Crystal; Space group; Case; Method; Result
rhombohedral Bi2Te3; R-3m; +1.6% uniaxial strain along [0001]; LDA; "energy relative to the unstrained cell 0.902 meV/atom; uniaxial stress, positive in tension 0.535 GPa"
SiO₂; P2₁; +1.5% shear strain between [100] and [010]; MS0; "hole mass (harmonic mean over directions) 2.771 m_e; energy relative to the unstrained cell 0.312 meV/atom; shear stress 0.423 GPa"
Hf3SiO8; I-42m; -; AM05; computed band gap 4.52 eV
strontium molybdenum oxide Sr₃MoO₆; P2₁/c; -1% biaxial strain in the (100) plane; HSE06; computed smallest direct gap 3.912 eV